DFT results

Ta₄Te₅Se₃ (Cm) by DFT-LDA (remark: doubtful: it includes the strain energy of another functional's geometry) => ΔH_mix relative to TaSe₂ (P3̄m1) and TaTe₂ (P3̄m1) 8.460 meV atom⁻¹
Ta₄TeSe₇ (P3m1) by HSEsol (remark: doubtful: it includes the strain energy of another functional's geometry) => ΔH_mix relative to TaSe₂ (P3̄m1) and TaTe₂ (P3̄m1) 5.930 meV atom⁻¹